Simulation summary

Q: What does r2SCAN+SOC give for a W_Mo center (site 1 of 3) in Al12Mo3Ti (Cm) (1 of 6 replaced) (remark: doubtful: it includes the strain energy of another functional's geometry)?
A: The substitution energy E_sub is 0.67 eV.

Task: estimate the GGA-PBEsol result for YZrAs (I4/mmm).
Answer: second-order elastic constant C33 203.3 GPa, second-order elastic constant C44 62.47 GPa, ν_VRH 0.264, vL (polycrystal) 5.152 km/s, transverse sound velocity vt of the polycrystalline aggregate 2.919 km/s and Debye temperature ΘD from the average sound velocity 348.4 K

Q: What does r²SCAN give for CuAg2Mg (110) (Fm-3m) (11.1 Å thick layer)?
A: The mean distance to the closest neighbouring atom is 2.700 Å, the film thickness (nucleus to nucleus) is 9.259 Å and the minimum interatomic distance is 2.641 Å.

Task: estimate the HSE result for the (100) surface of WRh3 (I4/mmm) (9.5 Å film).
Answer: calculated bandgap energy 0.00 eV